DFT results

| Formula | System | Method | Remark | Binding energy (positive if bound) relative to 2 separate atoms of interstitial H 6.5 Å into the orthorhombic Hf0.5Zr0.5O2 (Fermi level at the CBM of orthorhombic Hf0.5Zr0.5O2) [eV] |
|---|---|---|---|---|
| V_O carrying 2 extra H atoms near the amorphous Al$_2$O$_3$/orthorhombic Hf$_{0.5}$Zr$_{0.5}$O$_2$(100) interface | 0.0 Å from interface 1 on the amorphous Al$_2$O$_3$ side | r2SCAN meta-GGA | one site in one model; not checked against measurements | 1.10 |